{"compound": "Pd2Zn", "space_group": "Pnma", "method": "DFT (r2SCAN)", "remark": "without LO-TO splitting", "ω_max(Γ) [cm⁻¹]": 228}
{"compound": "rhombohedral MnAlCr2Se6", "space_group": "R3, No. 146", "system": "absolute temperature 600 K", "method": "DFT (r2SCAN)", "remark": "metallic, and in good metals electrons carry most of the heat; the lattice part leaves out scattering by electrons, so may be too high", "κ_lat [W/m-K]": 2.3, "isotopically pure lattice thermal conductivity [W/m-K]": 2.3, "lattice thermal conductivity of a polycrystal with 100 nm grains [W/m-K]": 1.9, "lattice contribution to the thermal diffusivity [mm²/s]": 1.2, "CV per unit volume [MJ/(m³ K)]": 1.99, "specific-heat-weighted anharmonic phonon linewidth in percent of frequency": 3.7}
{"compound": "tetragonal Y2TaNbSi2", "space_group": "P-4m2, No. 115", "method": "DFT (PBEsol)", "minority-spin electron-phonon coupling constant λ": 0.32, "electron–phonon transport coupling constant λtr for minority-spin carriers": 0.31}
{"compound": "monoclinic Cu2HgSnTe3Se", "space_group": "Cm, No. 8", "method": "r²SCAN + spin-orbit coupling", "remark": "The undoped crystal's own electrons and holes change the coefficient by 10 μV/K or more up to 10²⁰ per cm³ at 300 K, up to 10²⁰ at 600 K and up to 10²⁰ at 900 K, and the second set's often at heavier doping and lower temperature too. Those values, of which some even have their sign reversed, hang on the overlap, and on giving electrons and holes the same relaxation time. r2SCAN can close a real gap. HSE06 gives these bands a gap of 0.15 eV", "Seebeck coefficient α at 300 K without doping [μV/K]": 7, "Seebeck coefficient α at 600 K without doping [μV/K]": -9, "Seebeck coefficient α at 900 K without doping [μV/K]": -20}